Simulation summary

## Ir(111), with a quarter layer of O in fcc hollows (2×2), C atom (in C2H5Zn; bonded to 3 H and C) of reacted ZnEt2 (split into C2H5Zn (on Ir) and C2H5 (on Ir)), coverage 0.98 per nm²
RPBE ΔSCF on r2SCAN+rVV10 geometries results
remark: its lab check passed, but had no case like this; other products may be lower
C 1s core-electron binding energy (CEBE) from E_F on a scale anchored to one measured line: 283.75 eV

## hydroxylated monoclinic HfO₂(1̄11) surface (2.3 terminal OH/nm², 2.3 bridging OH/nm²), C atom (in C7H12HfNO; bonded to 3 H and N; one of 2 alike) of the adsorbed product of the step O-Hf(C5H5)(NMe2)2* + H2O → O-Hf(C5H5)(NMe2)(OH)* + HNMe2 (earlier: HfCp(NMe2)3 binds at O-H and loses NMe2 as HNMe2), θ = 0.76 nm⁻²
PBEsol ΔSCF on r2SCAN+rVV10 geometries results
remark: its lab check passed, but had no case like this; the product may have lower forms
C 1s core ionization energy (relative to the vacuum level of the surface with no adsorbate, calibrated using one experimental peak): 290.10 eV

## non-crystalline InGaZnO₄ carrying 6.9 OH per nm² of surface, C atom (in C5H8InO3; bonded to 3 H and C; one of 2 alike) of the adsorbed product of the step O-In(acac)2* + H2O → O-In(OH)(acac)* + Hacac (earlier: In(acac)3 binds at O-H and loses acac as Hacac), θ = 0.86 nm⁻²
r2SCAN ΔSCF on r2SCAN+rVV10 geometries results
remark: its lab check passed, but had no case like this; one small patch, and a learned potential made the glass; the surface is metastable, as it has a lower form; the product may have lower forms
C 1s core ionization energy (relative to the vacuum level of the surface with no adsorbate, calibrated using one experimental peak): 289.73 eV

## gaseous bis(1-dimethylamino-2-methyl-2-propoxo)germanium (Ge(dmamp)2), C atom (bonded to 3 H and N; the lower in binding energy of 2 such; one of 2 alike), isolated molecule
RPBE ΔSCF on r2SCAN+rVV10 geometries results
C 1s core ionization energy (vacuum-level reference, calibrated using one measured peak): 290.77 eV
ΔE_B(C 1s) relative to C bound to 4 H in CH₄(g): -0.07 eV

## uncovered (111) face of copper, C atom (in C3H7Cl2Si; bonded to 2 H, C and Si) of reacted Si(nPr)Cl3 (split into C3H7Cl2Si (on Cu) and Cl (on Cu)), θ = 1.14 nm⁻²
RPBE ΔSCF on r2SCAN+rVV10 geometries results
remark: its lab check passed, but had no case like this; other products may be lower
C 1s core-electron binding energy (CEBE) from E_F on a scale anchored to one measured line: 283.92 eV

## gaseous diethylzinc (ZnEt2), C atom (bonded to 2 H, C and Zn; one of 2 alike), gas phase, single molecule
RPBE ΔSCF on r2SCAN+rVV10 geometries results
remark: its lab check passed, but lacked some of these elements
C 1s core ionization energy (vacuum-level reference, calibrated using one measured peak): 289.43 eV
ΔE_B(C 1s) relative to C bound to 4 H in CH₄(g): -1.41 eV

## gaseous tricarbonyl(2,3-dimethylbutadiene)ruthenium (Ru(dmbd)(CO)3), C atom (bonded to 3 H and C; one of 2 alike), gas phase, single molecule
PBEsol ΔSCF on r2SCAN+rVV10 geometries results
remark: its lab check passed, but lacked some of these elements
C 1s core ionization energy (vacuum-level reference, calibrated using one measured peak): 290.91 eV
ΔE_B(C 1s) relative to C bound to 4 H in CH₄(g): 0.07 eV

## non-crystalline SiO₂ carrying 4.1 OH per nm² of surface, C atom (in a molecule with no bond to the surface; bonded to 2 H, C and Ga; one of 3 alike) of intact adsorbed GaEt3, θ = 0.69 nm⁻²
r2SCAN ΔSCF on r2SCAN+rVV10 geometries results
remark: its lab check passed, but had no case like this; one small patch, and a learned potential made the glass; the surface is metastable, as it has a lower form
C 1s core ionization energy (relative to the vacuum level of the surface with no adsorbate, calibrated using one experimental peak): 288.19 eV

## uncovered (110) face of tungsten, C atom (in C6H5CoO; bonded to O and Co, and to 3 W of the surface) of reacted CoCp(CO)2 (split into C6H5CoO (on W) and CO (on W)), θ = 0.88 nm⁻²
PBEsol ΔSCF on r2SCAN+rVV10 geometries results
remark: its lab check passed, but had no case like this; other products may be lower
C 1s core-electron binding energy (CEBE) from E_F on a scale anchored to one measured line: 284.60 eV

## clean α-Al₂O₃(0001), C atom (in C3H5O2; bonded to 3 H and C) of reacted EtCOOH (split into C3H5O2 (on Al) and H (on O)), θ = 0.73 nm⁻²
PBEsol ΔSCF on r2SCAN+rVV10 geometries results
remark: other products may be lower
C 1s core ionization energy (relative to the vacuum level of the surface with no adsorbate, calibrated using one experimental peak): 290.32 eV

## gaseous triethoxoantimony (Sb(OEt)3), C atom (bonded to 2 H, O and C; one of 3 alike), isolated molecule
HSE06 ΔSCF on r2SCAN+rVV10 geometries results
remark: its lab check passed, but lacked some of these elements
C 1s core ionization energy (vacuum-level reference, calibrated using one measured peak): 291.81 eV
ΔE_B(C 1s) relative to C bound to 4 H in CH₄(g): 0.97 eV

## clean Ge(100)-p(2×2) with buckled dimers, C atom (in CH3; bonded to 3 H, and to Ge of the surface) of reacted AlMe3 (split into C2H6Al (on Ge) and CH3 (on Ge)), θ = 0.78 nm⁻²
HSE06 ΔSCF on r2SCAN+rVV10 geometries results
remark: its lab check passed, but had no case like this; other products may be lower
C 1s core ionization energy (relative to the vacuum level of the surface with no adsorbate, calibrated using one experimental peak): 288.56 eV

## clean Si(100)-p(2×2) with buckled dimers, C atom (bonded to 3 H and N; one of 8 alike) of intact adsorbed Sn(NMe2)4, θ = 0.85 nm⁻²
r2SCAN ΔSCF on r2SCAN+rVV10 geometries results
remark: its lab check passed, but had no case like this; at best metastable, as a reacted form is lower
C 1s core ionization energy (relative to the vacuum level of the surface with no adsorbate, calibrated using one experimental peak): 290.25 eV

## gaseous thiophene, C atom (bonded to H and 2 C; one of 2 alike), gas phase, single molecule
HSE06 ΔSCF on r2SCAN+rVV10 geometries results
C 1s core ionization energy (vacuum-level reference, calibrated using one measured peak): 290.49 eV
ΔE_B(C 1s) relative to C bound to 4 H in CH₄(g): -0.35 eV

## bare RuAl(110), C atom (in CH3; bonded to 3 H, and to 2 Ru of the surface) of reacted SiMe3Cl (split into C2H6Si (on Ru), CH3 (on Ru) and Cl (on Al and Ru)), coverage 1.00 per nm²
RPBE ΔSCF on r2SCAN+rVV10 geometries results
remark: its lab check passed, but had no case like this; other products may be lower
C 1s core-electron binding energy (CEBE) from E_F on a scale anchored to one measured line: 283.90 eV

## gaseous tris(methylcyclopentadienyl)scandium (Sc(MeCp)3), C atom (bonded to H, 2 C and Sc; C-C 1.41 Å, C-Sc 2.67 Å; one of 6 alike), gas phase, single molecule
HSE06 ΔSCF on r2SCAN+rVV10 geometries results
remark: its lab check passed, but lacked some of these elements
C 1s core ionization energy (vacuum-level reference, calibrated using one measured peak): 289.26 eV
ΔE_B(C 1s) relative to C bound to 4 H in CH₄(g): -1.58 eV